Computed values

TiSi2-type TiGe2(001) slab, 8.7 Å film
functional: r²SCAN+rVV10
remark: doubtful: it includes the strain energy of another functional's geometry
E_surf: 1.85 J m⁻²

WCl4 (space group C2/m)
functional: hybrid DFT (HSE06)
remark: doubtful
calculated maximum gap around the Fermi energy: 1.131 eV

BaMg3(110) slab (space group Fm-3m), 5.5 Å film
functional: DFT (r2SCAN)
average nearest-neighbor distance ⟨dNN⟩: 3.183 Å
film thickness (nucleus to nucleus): 4.393 Å
separation of the closest pair of atoms: 3.044 Å

Ag2GeSSe2(100) slab (space group Cmc21), 12.1 Å film
functional: r²SCAN+D3(BJ)-ATM
conduction band minimum below the vacuum level: 4.48 eV

Ti4NbC4 (space group I4/m), Si substitutional on C, 1 in 16
functional: BEEF-vdW
mean density of states in a window of roughly ±0.4 eV centred on EF: 0.404 states/eV per atom

thenardite-type Cd2SiO4(001) slab, 14.8 Å film
functional: hybrid DFT (HSE06)
calculated bandgap energy: 2.92 eV

AuAl(010) slab (space group Pnma), 8.8 Å film
functional: DFT (PBEsol)
remark: doubtful
mean density of states in a window of roughly ±0.2 eV centred on EF: 0.263 states/eV per atom

Zr5Pb3S (space group P63/mcm), Se substituting for S, 1 in 4
functional: DFT (r2SCAN)
mean density of states in a window of roughly ±0.4 eV centred on EF: 0.501 states/eV per atom

ordered AlP0.5As0.5 (space group P21/m)
functional: hybrid DFT (HSE06)
lattice parameter a: 6.830 Å
lattice parameter b: 3.940 Å
c-axis length: 7.045 Å
crystal density: 2.959 g cm⁻³
average nearest-neighbor distance ⟨dNN⟩: 2.364 Å
average distance between Al and its 4 nearest neighbours: 2.477 Å

In3P2As (space group Pm)
functional: GFN1-xTB (tight binding)
bulk modulus B: 63 GPa

Hf4Zr2TiN7 (space group R3m)
functional: hybrid DFT (HSE06)
ΔEf: -1.79 eV atom⁻¹

MnS2 (space group P-3m1), sheet, 2 layers
functional: r²SCAN+rVV10
highest spin magnetic moment among all atomic sites: 3.106 μB
element-resolved orbital moment for the most magnetic element: -0.001 μB

A15 Nb3In
functional: DFT (PBEsol)
mean density of states in a window of roughly ±0.4 eV centred on EF: 1.314 states/eV per atom

Pt6Ag5 (space group C2/m), (100) surface, 22.1 Å film
functional: r²SCAN+SOC
WF: 5.22 eV

In8Se3S (space group Cm)
functional: DFT (r2SCAN)
calculated bandgap energy: 0.00 eV

Na4NpO5 (space group I4/m), Cl substitutional on O (6-fold site), 1 in 15
functional: DFT (r2SCAN)
remark: doubtful: the cell isn't fully relaxed
net magnetic moment of the simulation cell (spin only): 4 μB
highest spin magnetic moment among all atomic sites: 1.724 μB